the reaction MoCp(CO)(NO)* → MoCp(CO)* + NO* on Mo(110) was studied in harmonic transition-state theory on r2SCAN+rVV10//rev-vdW-DF2 (remark: the same calculation in rev-vdW-DF2 missed its lab check on barriers; an earlier saddle may be higher), where its log10 of the forward rate constant in s⁻¹ (200 °C) equals 2.8, its log10 of the forward rate constant in s⁻¹ (300 °C) equals 4.6 and its log10 of the forward rate constant in s⁻¹ (400 °C) equals 5.9. Within harmonic transition-state theory on RPBE//rev-vdW-DF2, the reaction CH2CO* → CH2C* + O* on Ru(0001) is found to have a log10 of the forward rate constant in s⁻¹ (200 °C) of 2.0, a log10 of the forward rate constant in s⁻¹ (300 °C) of 3.9, a log10 of the forward rate constant in s⁻¹ (400 °C) of 5.3, a log10 of the backward rate constant in s⁻¹ (300 °C, per site at unit coverages) of -4.5 and a log10 of the reaction probability per collision from the gas (300 °C) of -4.6.